compound; system; method; remark; intrinsic E_c from the steepest slope of the path (forward) [MV/cm]; intrinsic coercive field from max. dE/dP along the path, backward switching [MV/cm]
polar Pca2₁ phase of HfO₂ with 6.25 cat.% Mg and compensating vacancies on 3.12% of O sites; (111) layer under equibiaxial strain of +2%, one Hf₃₀Mg₂O₆₂ special quasi-random cell, domain-wall-free polarization reversal through the tetragonal phase; r2SCAN+rVV10; "this method missed its lab check; the tetragonal structure is distorted; real films switch at far lower fields"; 12.9; 13.4
polar orthorhombic (Pca21) HfO2 with Al on 6.25% of the cation sites and W on 3.12% of the cation sites; stress-free, one quasi-random Hf29Al2WO64 cell, uniform polarization reversal through the tetragonal structure; LDA; "the same calculation in r2SCAN+rVV10 missed its lab check; the tetragonal structure is distorted; real films switch at far lower fields"; 10.4; 13.4
polar orthorhombic (Pca21) HfO2 with uncompensated vacancies on 1.56% of the O sites; (001) film at 0% biaxial strain, Hf32O63 cell, uniform polarization reversal through the tetragonal structure; r2SCAN+rVV10; "this method missed its lab check; real films switch at far lower fields"; 19.1; 19.1
gadolinium-doped wurtzite GaN (33.3% of cation sites); uniform switching path through layered-hexagonal, (0001) film, ε_biax = +1%, one quasirandom Ga₃₂Gd₁₆N₄₈ cell; r²SCAN; "the same calculation in r2SCAN+rVV10 missed its lab check; real films switch at far lower fields"; 27.7; 28.3
polar Pca2₁ phase of HfO₂ with 6.25 cat.% Gd and compensating vacancies on 1.56% of O sites; -2% biaxially strained (111) film, disorder represented by a single Hf₃₀Gd₂O₆₃ SQS, concerted polarization flip via Pbcm as the oxygens pass between cations from one side of their plane to the other; r²SCAN; "the same calculation in r2SCAN+rVV10 missed its lab check; real films switch at far lower fields"; 17.4; 17.5
polar orthorhombic (Pca21) ZrO₂ with N on 3.12% of the anion sites and compensating vacancies on 1.56% of the O sites; (001) film, +2% biaxial, Zr₃₂O₆₁N₂ cell, uniform reversal (polar and spacer layers interchange); PBEsol; "the same calculation in r2SCAN+rVV10 missed its lab check; real films switch at far lower fields"; 25.5; 25.2
polar Pca2₁ phase of HfO₂ with 6.25 cat.% Nd and compensating vacancies on 1.56% of O sites; +2% biaxially strained (111) film, disorder represented by a single Hf₃₀Nd₂O₆₃ SQS, concerted polarization flip via Pbcm as the oxygens pass between cations from one side of their plane to the other; r2SCAN+rVV10; "this method missed its lab check; real films switch at far lower fields"; 19.5; 18.2
beryllium-doped wurtzite ZnO (25% of cation sites); uniform switching path through layered-hexagonal, (0001) film, ε_biax = +1%, one quasirandom Zn₃₆Be₁₂O₄₈ cell; PBEsol; "the same calculation in r2SCAN+rVV10 missed its lab check; real films switch at far lower fields"; 27.1; 28.5